DFT results

| Crystal | Space group | Method | Average volume per atom [Å³/atom] |
|---|---|---|---|
| MgCdTeSe | Cc | MACE-MPA-0 (machine-learned potential) | 31.9 |
| Ge₂SeTe | #11 | rev-vdW-DF2 | 25.6 |
| Ba₂CaMgN₈ | #5 | PET-OMat-S (machine-learned potential) | 16.6 |
| Sr2BeP2 | Cmc21 | PET-OMAD-S (machine-learned potential) | 23.9 |
| ErNiC₂ | #38 | DFT-r2SCAN | 11.8 |
| SrSnF₆ | #71 | DFT-PBEsol | 20.9 |
| MgLaNi₂Si₂ | #164 | SevenNet-l3i5 (machine-learned potential) | 16.8 |
| VCrPt6 | P4/mmm | DFT-r2SCAN | 14.8 |
| Ge2Si5C | Cm | PET-OMat-S (machine-learned potential) | 19.3 |
| Nb3HfO8 | Pmmm | DFT-r2SCAN | 12.0 |
| Ba2Zn3TlSn4 | P-4m2 | DFT-r2SCAN | 27.3 |
| BaCaAg₂S₂F₂ | #99 | DFT-HSE06 | 19.2 |
| Ba2Sr2Au4As3P | C2 | DFT-r2SCAN | 26.0 |
| NaSr₂Pb₂B₃N₆ | #69 | DFT-PBEsol | 15.1 |
| Ga5AlSb4As2 | P1 | PET-OMat-S (machine-learned potential) | 27.9 |
| Mg₃ScRu₂Ir₂Zn₄ | #8 | PET-OMat-S (machine-learned potential) | 15.4 |